Calculated properties

Q: What does ωB97M-V with measured sublimation enthalpies give for the reaction Ru(hfac)2(CO)2(g) + 6 HCOOH(g) → Ru(s) + 18 CO(g) + H2(g) + 12 HF(g) (hfac: hexafluoroacetylacetonate) (remark: this method missed its lab check)?
A: The ΔH_r at 298 K is 6.79 eV.

Task: estimate the CCSD(T) with measured sublimation enthalpies and rev-vdW-DF2's formation energy of the solid result for the reaction 2 [AlCl3]2(g) + 1/2 [ScCl3]2(g) + 6 H2(g) → Al3Sc(s) + AlCl3(g) + 12 HCl(g).
Answer: ΔH_r at 298 K 15.53 eV

Q: What does CCSD(T) with measured sublimation enthalpies and rev-vdW-DF2's formation energy of the solid give for the reaction 2 Ni(CH2CHCH2)2(g) + 13/2 [AlH(CH3)2]2(g) → Ni2Al3(s) + 4 Al(CH2CHCH2)(CH3)2(g) + 6 Al(CH3)3(g) + 13/2 H2(g)?
A: The ΔH_r at 298 K is 0.02 eV.

Q: What does CCSD(T) with measured sublimation enthalpies give for the overall reaction WCl6(g) + (3/2) N2H4(g) = W(s) + (3/2) N2(g) + 6 HCl(g)?
A: The ΔH_r at 298 K is -1.65 eV.

Q: What does ωB97M-V with measured sublimation enthalpies and rev-vdW-DF2's formation energy of the solid give for the reaction ScCp2Cl(g) + 5/14 Si3H8(g) → ScSi(s) + 2 CpH(g) + 1/14 SiCl2(g) + 6/7 HCl(g) (remark: this method missed its lab check)?
A: The ΔH_r at 298 K is 2.34 eV.

Task: estimate the ωB97M-V with measured sublimation enthalpies result for the reaction 1/2 [CoCl2]2(g) + 2/3 SiH3CH3(g) → Co(s) + 2/3 SiCl3CH3(g) + H2(g) (remark: this method missed its lab check).
Answer: ΔH_r at 298 K -2.06 eV

Task: estimate the CCSD(T) with measured sublimation enthalpies result for the gas–solid reaction MoOCl4(g) + 4 Al(CH3)3(g) → Mo(s) + 4 Al(CH3)2Cl(g) + CO(g) + 3 CH4(g), written per MoOCl4 molecule.
Answer: ΔH_r at 298 K -5.96 eV

Q: What does ωB97M-V with measured sublimation enthalpies give for the overall deposition reaction Ir(CH2CHCH2)(CO)3(g) + 6 H2O(g) → Ir(s) + 3 CO2(g) + 3 CO(g) + 17/2 H2(g) (remark: this method missed its lab check)?
A: The ΔH_r at 298 K is 3.34 eV.

Q: What does ωB97M-V with measured sublimation enthalpies and rev-vdW-DF2's formation energy of the solid give for the reaction CoCp2(g) + 2 SiH4(g) → CoSi2(s) + 2 CpH(g) + 3 H2(g) (remark: this method missed its lab check)?
A: The ΔH_r at 298 K is -2.50 eV.

Task: estimate the ωB97M(2) with measured sublimation enthalpies and rev-vdW-DF2's formation energy of the solid result for the reaction Ti(CH3)2Cp2(g) + Si2H6(g) → TiSi2(s) + 2 CpH(g) + 1/2 C2H4(g) + 2 H2(g) + CH4(g) (remark: the same calculation in ωB97M-V missed its lab check).
Answer: ΔH_r at 298 K -0.55 eV

Task: estimate the ωB97M(2) with measured sublimation enthalpies and rev-vdW-DF2's formation energy of the solid result for the deposition of one formula unit of solid MoSi2 from one MoCl5(g) and 3/2 Si3H8(g), releasing 5/2 SiCl2(g) and 6 H2(g) (remark: the same calculation in ωB97M-V missed its lab check).
Answer: ΔH_r at 298 K -3.04 eV

Task: estimate the CCSD(T) with measured sublimation enthalpies and rev-vdW-DF2's formation energy of the solid result for the reaction 5 TiCpCl3(g) + 63/2 SiH2I2(g) → Ti5Si3(s) + 5 CpH(g) + 21 SiHI3(g) + 15/2 SiCl2(g) + 37/2 H2(g).
Answer: ΔH_r at 298 K 15.69 eV

Task: estimate the ωB97M(2) with measured sublimation enthalpies result for the reaction NiCp(NO)(g) + 5/2 H2(g) → Ni(s) + 5/2 C2H4(g) + NO(g) (remark: the same calculation in ωB97M-V missed its lab check).
Answer: ΔH_r at 298 K 1.24 eV

Q: What does ωB97M-V with measured sublimation enthalpies and rev-vdW-DF2's formation energy of the solid give for the reaction Ti(N(CH3)2)3Cp(g) + 25/8 SiH2I2(g) → TiSi(s) + SiI4(g) + 3 CH3NCH2(g) + 5/2 C2H4(g) + 9/8 SiI2(g) + 17/8 H2(g) (remark: this method missed its lab check)?
A: The ΔH_r at 298 K is 4.71 eV.

Q: What does ωB97M-V with measured sublimation enthalpies and rev-vdW-DF2's formation energy of the solid give for the reaction Ni(iPr-amd)2(g) + 2 SiH4(g) → NiSi2(s) + 2 CH3CH(CH3)NCHCH3(g) + 2 CH3CHCH2(g) + H2(g) + 2 NH3(g) (iPr-amd: N,N'-diisopropylacetamidinate) (remark: this method missed its lab check)?
A: The ΔH_r at 298 K is -1.79 eV.

Q: What does CCSD(T) with measured sublimation enthalpies and rev-vdW-DF2's formation energy of the solid give for the reaction Ni(CH2CHCH2)Cp(g) + 5 AlH3(N(CH3)3)(g) → NiAl3(s) + AlH2Cp(g) + AlH2(CH2CHCH2)(g) + 5 N(CH3)3(g) + 11/2 H2(g)?
A: The ΔH_r at 298 K is 0.31 eV.